Computed values

compound, space group, theory, remark, result
Li2USnTe4, P2/m, HSE, -, calculated lowest direct bandgap 0.82 eV
V5O4(BO3)2, P21212, HSE, -, calculated lowest direct bandgap 1.71 eV
C6H4PbS2, P21/c, HSE, -, calculated lowest direct bandgap 1.95 eV; calculated Eg^SOC 1.55 eV; calculated minimum vertical band gap in the presence of SOC 1.67 eV
K2Ca3Cl8, C2/m, HSE, -, calculated lowest direct bandgap 6.97 eV; calculated Eg^SOC 6.84 eV
C4H12N2O8SeU, C2/m, HSE, -, calculated lowest direct bandgap 4.40 eV; calculated Eg^SOC 4.10 eV; calculated minimum vertical band gap in the presence of SOC 4.12 eV
KThBr5, Cmcm, r²SCAN+rVV10, -, calculated lowest direct bandgap 3.61 eV; calculated Eg^SOC 3.50 eV
C16H15AgClN3, P-1, HSE, -, calculated lowest direct bandgap 3.53 eV; calculated Eg^SOC 3.51 eV
CsRhF5, Imma, HSE, -, calculated lowest direct bandgap 2.65 eV
RbPaSe2Cl, P21/m, r²SCAN+rVV10, -, calculated lowest direct bandgap 0.76 eV; calculated Eg^SOC 0.59 eV
Tl2Ag2TeS4, C2/m, HSE, -, calculated lowest direct bandgap 0.87 eV; calculated Eg^SOC 0.50 eV; calculated minimum vertical band gap in the presence of SOC 0.84 eV
BaI2F8, I-4, r²SCAN, -, calculated lowest direct bandgap 3.54 eV; calculated Eg^SOC 3.51 eV
CaNb2N4, Cmcm, r²SCAN, -, calculated lowest direct bandgap 0.97 eV
Pr3NbO4Cl6, P63/m, HSE, 4f levels left out, calculated lowest direct bandgap 4.50 eV
CH6N2, P21/c, HSE, -, calculated lowest direct bandgap 5.87 eV; calculated Eg^SOC 5.40 eV
C7H6N2S3, P21/c, HSE, -, calculated lowest direct bandgap 2.40 eV; calculated Eg^SOC 2.24 eV
Sr2BiAlO6, I4/m, HSE, -, calculated lowest direct bandgap 2.30 eV; calculated Eg^SOC 2.34 eV; calculated minimum vertical band gap in the presence of SOC 2.34 eV
RbCd2Cl5, Cmcm, HSE, -, calculated lowest direct bandgap 4.34 eV; calculated Eg^SOC 4.21 eV
Zn3AsI3, Pm, HSE, -, calculated lowest direct bandgap 2.51 eV; calculated Eg^SOC 2.41 eV; calculated minimum vertical band gap in the presence of SOC 2.41 eV
SiSeS, Cmmm, HSE, -, calculated lowest direct bandgap 3.07 eV; calculated Eg^SOC 3.04 eV
KLiCeSe3, P21/m, HSE, -, calculated lowest direct bandgap 1.99 eV; calculated Eg^SOC 1.73 eV
Bi2ZnS4, C2/m, HSE, -, calculated lowest direct bandgap 2.15 eV; calculated Eg^SOC 1.60 eV; calculated minimum vertical band gap in the presence of SOC 1.70 eV
BiGaCl4, C2/c, r²SCAN+rVV10, -, calculated lowest direct bandgap 3.12 eV; calculated Eg^SOC 2.18 eV
Mg3V2Si4O14, C2/c, HSE, -, calculated lowest direct bandgap 3.06 eV
InP4N7, Pmn21, HSE, -, calculated lowest direct bandgap 3.79 eV; calculated Eg^SOC 3.76 eV